First-principles data

When a 2D form of Nb2MoReSeS7 (in-plane ε_xx = ε_yy = +1.5%) is calculated with PBEsol, the average nearest-neighbor distance is 2.420 Å, the distance between the outermost atomic planes is 3.290 Å, the shortest center-to-vertex distance in the Re coordination polyhedron is 2.360 Å and the longest Re bond length in the first coordination shell is 2.489 Å.